DFT results

Q: What does HISS give for Zn<sub>6</sub>Cu<sub>4</sub>PdCo [I4/mmm, no. 139]?
A: The theoretical E<sub>gap</sub> is 0.00 eV.

Q: What does DD-RSH-CAM give for BeCdMg<sub>3</sub>SeTe<sub>4</sub> [Cm, no. 8]?
A: The theoretical E<sub>gap</sub> is 2.75 eV.

Task: estimate the CAM-B3LYP+SOC result for Al<sub>3</sub>In<sub>4</sub>N<sub>7</sub> [R3m, no. 160] (at the lattice parameters of Sc<sub>4</sub>Al<sub>3</sub>N<sub>7</sub>).
Answer: theoretical E<sub>gap</sub> 6.11 eV

Task: estimate the DSH result for B2ClBr5 [Pm] (at 2 GPa).
Answer: theoretical E<sub>gap</sub> 6.27 eV